Calculated properties

HSE06 predicts that hexagonal ScCuSi (P6₃/mmc) ((0001) plane strained biaxially by +1.6%) has a computed electronic band gap of 0.00 eV. N12-SX predicts that KLiZnTe2 (I-4m2) has a computed electronic band gap of 2.42 eV. HSE06 predicts that Ti2PtLiIn2 (P-6m2) (on the lattice of Ti2PtPdIn2) has a computed electronic band gap of 0.00 eV. HSE06 predicts that triclinic MoN₂F₄ (P1̄) (under uniaxial strain of +1.6% in the [100] direction) has a computed electronic band gap of 2.18 eV.